{"formula": "chlorine-terminated Si(001)-2×1 surface", "case": "reaction P(SiH3)3(g) + Cl* → P(SiH3)2* + SiH3Cl(g) (exchange with a surface group; the two bonds swap partners) at a surface Si atom, calculated in a cell of 2.36 square nanometers", "xc": "HSE06-D3(BJ)//r²SCAN+rVV10", "remark": "not checked against measurements; includes a rearrangement after desorption", "overall barrier (largest rise from any state to a later one, desorption included) [eV]": 1.16}
{"formula": "amorphous HfO2 with 6.7 F per nm²", "case": "ligand transfer F* + BBr3 → Br* + BFBr2, which hands Br to a top Hf atom (originally bonded to 5 F and 1 O), 1.19 nm² cell", "xc": "RPBE//r²SCAN+rVV10", "remark": "r2SCAN+rVV10 missed its lab check on barriers; a more strongly bound state lies off this path; no saddle was found; one patch of a glass that a learned potential made; the surface is metastable, as it has a lower form", "overall barrier (largest rise from any state to a later one, desorption included) [eV]": 0.34}
{"formula": "a-InGaZnO4 surface, OH coverage 6.9 nm⁻²", "case": "reaction O-In(acac)2* + H2O → O-In(OH)(acac)* + Hacac (co-reactant's ligand exchange; following O-H* + In(acac)3 → O-In(acac)2* + Hacac; the grafted In is bonded to two O of the surface), cell cross-section 1.16 nm² parallel to the surface", "xc": "r²SCAN+rVV10", "remark": "this method missed its lab check on barriers; a higher saddle may lie on the way; one patch of a glass that a learned potential made; the path ends above the lowest product, and the step's own rise may be far lower", "overall barrier (largest rise from any state to a later one, desorption included) [eV]": 2.25}
{"formula": "hydroxylated monoclinic ZrO2(001) slab with 7.5 bridging OH per square nanometre", "case": "etch step *Zr + *OH + HCl(g) + H2O(g) → *Zr-Cl + H2O(g) + H2O(g) (HCl turning OH into H2O, with H2O as the proton's relay), computational cell spanning 1.07 nm² in the surface plane", "xc": "rev-vdW-DF2//r²SCAN+rVV10", "remark": "not checked against measurements; a better way to the gas may need less; no saddle was found", "overall barrier (largest rise from any state to a later one, desorption included) [eV]": 1.74}
{"formula": "inward hopping of P at the Pt (111) facet", "case": "P coverage 2.1 atoms/nm², from the most stable surface site to the most stable subsurface site up to 2.15 Å deep", "xc": "BEEF-vdW on rescaled rev-vdW-DF2 geometries", "remark": "not checked against measurements; the highest saddle may be that of a move along the surface", "overall barrier (without zero-point energy) [eV]": 1.34}
{"formula": "near-surface diffusion of O deeper into Al/Ru-terminated RuAl(110)", "case": "O coverage 1.3 atoms/nm², from the most stable surface site to the most stable subsurface site up to 2.15 Å deep", "xc": "r²SCAN+rVV10 on rescaled rev-vdW-DF2 geometries", "remark": "not checked against measurements; the slab may have a lower magnetic state", "overall barrier (without zero-point energy) [eV]": 2.23}
{"formula": "outward diffusion of fluorine at the ε-TaN(10-11) surface with N termination", "case": "1.2 F/nm², most stable site at 2.15–4.3 Å depth → most stable site at depth ≤ 2.15 Å", "xc": "BEEF-vdW on rescaled rev-vdW-DF2 geometries", "remark": "not checked against measurements; the saddle leads to a state with a displaced host atom", "overall barrier (without zero-point energy) [eV]": 2.32}
{"formula": "amorphous Al2O3 surface with an F coverage of 7.2 nm⁻²", "case": "ligand transfer F* + Al(C2H5)3 → C2H5* + AlF(C2H5)2, which hands C2H5 to a top Al atom (originally bonded to 2 O and 2 F), simulation cell with a 1.11 nm² cross-section parallel to the surface", "xc": "rev-vdW-DF2//r²SCAN+rVV10", "remark": "r2SCAN+rVV10 missed its lab check on barriers; a higher saddle may lie on the way; a more strongly bound state lies off this path; one patch of a glass that a learned potential made; the surface is metastable, as it has a lower form", "overall barrier (largest rise from any state to a later one, desorption included) [eV]": 1.29}
{"formula": "near-surface F out-diffusion in Mo(100)", "case": "adsorbate density 10.1 F nm⁻² (8/cell), subsurface-to-surface path of the weakest-bound atom between its lowest-energy sites, initial depth up to 2.15 Å, remaining adsorbates on the surface", "xc": "RPBE on rescaled rev-vdW-DF2 geometries", "remark": "not checked against measurements; a lower route may have been missed; the saddle leads to a state with another adatom moved", "overall barrier (without zero-point energy) [eV]": 0.00}
{"formula": "ScF3(100) at its fivefold site", "case": "ligand transfer F* + HI → I* + HF, which hands I to a top Sc atom (originally bonded to 5 F), 1.62 nm² cell", "xc": "RPBE//r²SCAN+rVV10", "remark": "r2SCAN+rVV10 missed its lab check on barriers; a barrierless path may exist; a higher saddle may lie on the way; a more strongly bound state lies off this path; the saddle covers only a later part of the step; the saddle may be that of another motion", "overall barrier (largest rise from any state to a later one, desorption included) [eV]": 0.70}
{"formula": "inward diffusion of P at the Ru(10-10) surface", "case": "1.4 P atoms/nm², from its most stable site on the surface to that 2.15 to 4.3 Å deep", "xc": "r²SCAN+rVV10 on rescaled rev-vdW-DF2 geometries", "remark": "not checked against measurements; the saddle leads to a state with a displaced host atom", "overall barrier (without zero-point energy) [eV]": 5.76}
{"formula": "near-surface diffusion of B deeper into Al/Rh-terminated RhAl(110)", "case": "B areal density 1.3 nm⁻², from the energetically preferred site in the top 2.15 Å to that 2.15–4.3 Å below the surface", "xc": "BEEF-vdW on rescaled rev-vdW-DF2 geometries", "remark": "not checked against measurements", "overall barrier (without zero-point energy) [eV]": 2.19}
{"formula": "outward diffusion of O at the stepped Rh(211) surface", "case": "the most weakly bound atom of an adsorbed layer of 5.6 O atoms/nm² (4 per cell), with the others left on the surface, from its most stable site up to 2.15 Å deep to that on the surface", "xc": "RPBE on rescaled rev-vdW-DF2 geometries", "remark": "not checked against measurements", "overall barrier (without zero-point energy) [eV]": 0.41}
{"formula": "rutile SnO2(110), hydroxylated with 4.7 terminal OH/nm² and 4.7 bridging OH/nm²", "case": "reaction O-H* + Sn(OtBu)4 → O-Sn(OtBu)3* + tBuOH (first ligand exchange), cell cross-section 1.29 nm² parallel to the surface", "xc": "rev-vdW-DF2//r²SCAN+rVV10", "remark": "r2SCAN+rVV10 missed its lab check on barriers; no saddle was found; sensitive to the slab's thickness; the path ends above the lowest product, and the step's own rise may be far lower", "overall barrier (largest rise from any state to a later one, desorption included) [eV]": 0.54}
{"formula": "outward migration of chlorine at the Si/Ti-terminated (0001) surface of Ti5Si3", "case": "2.1 Cl/nm², most stable site at 2.15–4.3 Å depth → most stable site at depth ≤ 2.15 Å", "xc": "RPBE on rescaled rev-vdW-DF2 geometries", "remark": "not checked against measurements", "overall barrier (without zero-point energy) [eV]": 3.05}
{"formula": "α-cristobalite SiO2(101) surface with 4.9 single silanol groups/nm²", "case": "reaction Sn-O-H* + Zr(NMe2)4 → Sn-O-Zr(NMe2)3* + HNMe2 (next cycle's ligand exchange; following O-H* + SnCl4 → O-SnCl3* + HCl and then O-SnCl3* + H2O → O-SnCl2(OH)* + HCl and then O-SnCl2(OH)* + H2O → O-SnCl(OH)2* + HCl and then O-SnCl(OH)2* + H2O → O-Sn(OH)3* + HCl; the grafted Sn is bonded to one O and one OH of the surface), calculated in a cell of 1.63 square nanometers", "xc": "rev-vdW-DF2//r²SCAN+rVV10", "remark": "r2SCAN+rVV10 missed its lab check on barriers; no saddle was found; the barrier from the intact adsorbed state is unknown; the starting surface has a lower form", "overall barrier (largest rise from any state to a later one, desorption included) [eV]": 1.19}
{"formula": "outward diffusion of P at the Si-terminated C54-TiSi2(111) surface", "case": "axes a < b < c, 1.5 P atoms/nm², from its most stable site up to 2.15 Å deep to that on the surface", "xc": "BEEF-vdW on rescaled rev-vdW-DF2 geometries", "remark": "not checked against measurements; the clean surface is partly reconstructed; a host atom moved far off its site; metastable, as a structure with a displaced host atom lies over 1 eV lower; the saddle leads to a state with a displaced host atom", "overall barrier (without zero-point energy) [eV]": 0.66}
{"formula": "silicon (001)-2x1 passivated with hydrogen except at the sites involved", "case": "reaction SnH3* + H* → SnH2* + H2(g) (elimination from an adsorbed fragment; the group's H leaves with the other site's H) at the two atoms of one dimer (Ge-SnH3 and Ge-H), calculated in a cell of 2.36 square nanometers", "xc": "HSE06-D3(BJ)//r²SCAN+rVV10 with a CCSD(T) cluster correction", "remark": "not checked against measurements; the path ends above the lowest product, and the step's own rise may be far lower; the path's product lies well above the lowest", "overall barrier (largest rise from any state to a later one, desorption included) [eV]": 1.88}